First-principles data

With r2SCAN, we obtain for orthorhombic TiIr₂ (Cmmm) an atomic volume of 14.6 Å^3/atom.
Calculations on monoclinic Ge₆SSeTe₄ (Pm) with LDA yield a calculated maximum gap around the Fermi energy of 0.232 eV and a calculated electronic gap between occupied and empty levels of 0.232 eV.
With r2SCAN, we obtain for the monoclinic MoAs₂(010) surface (C2/m) (8.2 Å thin film) a surface energy σ of 1.48 J m⁻².
Calculations on a Pb atom occupying an Al lattice site (Pb_Al) in monoclinic In₃Ga₂AlAs₆ (Pm) (sublattice concentration 1/4) with HSE06 yield a calculated maximum gap around the Fermi energy of 0.488 eV and a calculated electronic gap between occupied and empty levels of 0.000 eV.
With AM05, we obtain for tetragonal SrLa₄Ag₅ (P4/mmm) (remark: doubtful: it includes the strain energy of another functional's geometry) a formation energy per atom of -0.20 eV/atom.
Calculations on a neutral Pt-on-Cu antisite defect (Pt_Cu) (next to 2 Au, 6 Cu and 4 Pt) in tetragonal Pt₂AuCu₅ (I4/mmm) (32 atoms per supercell) with r2SCAN yield an average displacement of first-nearest-neighbor atoms away from the defect site of 0.032 Å and a max. displacement of host atoms of 0.073 Å.
Calculations on Cu2GeS3 (Cmc21) with PBEsol yield a lowest zone-centre optic mode frequency (negative when imaginary) of 61.90 cm^-1.
Calculations on the beta-RbCuC₂(110) surface (6.3 Å thin film) with HSE06 yield a surface energy σ of 0.14 J m⁻².
With HSE06, we obtain for a Ni atom occupying an Al lattice site (Ni_Al) in cubic AlN (F4̄3m) (sublattice concentration 1/27) a calculated electronic gap between occupied and empty levels of 2.686 eV, a total spin moment per cell of 3 μB and a largest on-site spin moment of 1.880 μB.
Calculations on a (110) film of VWFe₂ (approximately 8 Å thick) with HSE06 yield a calculated electronic band gap of 0.00 eV.
With PBEsol, we obtain for the monoclinic Sr₂N₂F(010) surface (C2/c) (6.3 Å thin film) an average DOS within approximately ±0.2 eV of the Fermi level of 0.555 states/eV per atom.
With PBEsol, we obtain for the rhombohedral ordered Ga₀.₇₅Al₀.₂₅N(112̄0) surface (R3m) (4.7 Å thin film) a surface energy σ of 2.13 J m⁻².